tetragonal Mg4Pd (I41/a) by DFT-r2SCAN -> plasma frequency ωp 5.19 eV, rms band velocity at the Fermi level 7.89 ×10⁵ m/s, ρ0λ product 15.4 ×10⁻¹⁶ Ω m², lowest free-carrier plasma energy 4.95 eV, maximum plasma frequency 5.66 eV, electrical resistivity times electron mean free path (ρ·λ) for transport along the best axis 13.4 ×10⁻¹⁶ Ω m²
tetragonal SrScAs (I4/mmm) by r²SCAN+rVV10 -> plasma frequency ωp 2.23 eV, rms band velocity at the Fermi level 3.11 ×10⁵ m/s, ρ0λ product 33.5 ×10⁻¹⁶ Ω m², lowest free-carrier plasma energy 0.93 eV, maximum plasma frequency 2.66 eV, electrical resistivity times electron mean free path (ρ·λ) for transport along the best axis 24.1 ×10⁻¹⁶ Ω m²
La5V3O7Se6 (Pmmn) by DFT-r2SCAN -> plasma frequency ωp 0.40 eV, rms band velocity at the Fermi level 0.54 ×10⁵ m/s, ρ0λ product 181 ×10⁻¹⁶ Ω m², lowest free-carrier plasma energy 0.17 eV, maximum plasma frequency 0.63 eV, electrical resistivity times electron mean free path (ρ·λ) for transport along the best axis 75.2 ×10⁻¹⁶ Ω m²
tetragonal CaFeRuSi2 (I-4m2) by DFT-r2SCAN -> plasma frequency ωp 3.82 eV, rms band velocity at the Fermi level 4.86 ×10⁵ m/s, ρ0λ product 17.2 ×10⁻¹⁶ Ω m², lowest free-carrier plasma energy 3.59 eV, maximum plasma frequency 3.93 eV, electrical resistivity times electron mean free path (ρ·λ) for transport along the best axis 15.1 ×10⁻¹⁶ Ω m²
orthorhombic YAg6Al6 (Immm) by DFT-r2SCAN -> plasma frequency ωp 3.99 eV, rms band velocity at the Fermi level 6.38 ×10⁵ m/s, ρ0λ product 21.4 ×10⁻¹⁶ Ω m², lowest free-carrier plasma energy 3.59 eV, maximum plasma frequency 4.39 eV, electrical resistivity times electron mean free path (ρ·λ) for transport along the best axis 17.6 ×10⁻¹⁶ Ω m²
tetragonal YPd14In (P4/mmm) by DFT-r2SCAN -> plasma frequency ωp 3.78 eV, rms band velocity at the Fermi level 3.11 ×10⁵ m/s, ρ0λ product 12.5 ×10⁻¹⁶ Ω m², lowest free-carrier plasma energy 3.32 eV, maximum plasma frequency 4.00 eV, electrical resistivity times electron mean free path (ρ·λ) for transport along the best axis 11.4 ×10⁻¹⁶ Ω m²
tetragonal Mg7Au2In (I4/mmm) by DFT-r2SCAN -> plasma frequency ωp 6.13 eV, rms band velocity at the Fermi level 9.67 ×10⁵ m/s, ρ0λ product 13.1 ×10⁻¹⁶ Ω m², lowest free-carrier plasma energy 5.36 eV, maximum plasma frequency 6.48 eV, electrical resistivity times electron mean free path (ρ·λ) for transport along the best axis 11.6 ×10⁻¹⁶ Ω m²
orthorhombic Sr4AlSi3 (Pmm2) by DFT-r2SCAN -> plasma frequency ωp 2.14 eV, rms band velocity at the Fermi level 4.48 ×10⁵ m/s, ρ0λ product 51.6 ×10⁻¹⁶ Ω m², lowest free-carrier plasma energy 0.39 eV, maximum plasma frequency 2.77 eV, electrical resistivity times electron mean free path (ρ·λ) for transport along the best axis 28.7 ×10⁻¹⁶ Ω m²
YCrOTe2 (C2/m) by DFT-r2SCAN -> plasma frequency ωp 1.94 eV, rms band velocity at the Fermi level 3.66 ×10⁵ m/s, ρ0λ product 51.3 ×10⁻¹⁶ Ω m², lowest free-carrier plasma energy 1.40 eV, maximum plasma frequency 2.37 eV, electrical resistivity times electron mean free path (ρ·λ) for transport along the best axis 38.1 ×10⁻¹⁶ Ω m²
monoclinic Ba3PtAg2 (P2/m) by DFT-r2SCAN -> plasma frequency ωp 2.78 eV, rms band velocity at the Fermi level 4.07 ×10⁵ m/s, ρ0λ product 27.9 ×10⁻¹⁶ Ω m², lowest free-carrier plasma energy 2.25 eV, maximum plasma frequency 3.03 eV, electrical resistivity times electron mean free path (ρ·λ) for transport along the best axis 23.4 ×10⁻¹⁶ Ω m²
triclinic Ni2CoSe4 (P-1) by DFT-r2SCAN -> plasma frequency ωp 2.13 eV, rms band velocity at the Fermi level 2.78 ×10⁵ m/s, ρ0λ product 32.8 ×10⁻¹⁶ Ω m², lowest free-carrier plasma energy 1.64 eV, maximum plasma frequency 2.47 eV, electrical resistivity times electron mean free path (ρ·λ) for transport along the best axis 26.1 ×10⁻¹⁶ Ω m²
tetragonal Ni2RhPt9 (P4/mmm) by DFT-r2SCAN -> plasma frequency ωp 5.62 eV, rms band velocity at the Fermi level 3.83 ×10⁵ m/s, ρ0λ product 6.78 ×10⁻¹⁶ Ω m², lowest free-carrier plasma energy 5.10 eV, maximum plasma frequency 5.87 eV, electrical resistivity times electron mean free path (ρ·λ) for transport along the best axis 6.33 ×10⁻¹⁶ Ω m²